| compound | symmetry | system | method | remark | result |
|---|---|---|---|---|---|
| rhombohedral Ca$_{2}$Mg$_{4}$Zn | #166 | (0001) surface plane, 7.4 Å thick | HSE06 | doubtful: it includes the strain energy of another functional's geometry | surface formation energy 0.7 J m⁻² |
| rhombohedral Nb$_{3}$W | #166 | - | OFR2 | - | density of electronic states g(E) within roughly 0.4 eV on either side of the Fermi level 1.151 states/eV per atom |